Calculated properties

HfFe4Pt (F-43m) by r2SCAN → logarithmic derivative of the magnetic moment with respect to volume 0.77, inverse volume compressibility 180 GPa
NiPd6Pt (P4/mmm, tetragonal) by r2SCAN → logarithmic derivative of the magnetic moment with respect to volume 0.49, inverse volume compressibility 195 GPa
Ca2LaMgN (P4/mmm, tetragonal) by r²SCAN+rVV10 → logarithmic derivative of the magnetic moment with respect to volume -0.83, inverse volume compressibility 46.8 GPa
Sc4Mg3Au (P4/mmm, tetragonal) by r2SCAN → logarithmic derivative of the magnetic moment with respect to volume 2.73, inverse volume compressibility 60.4 GPa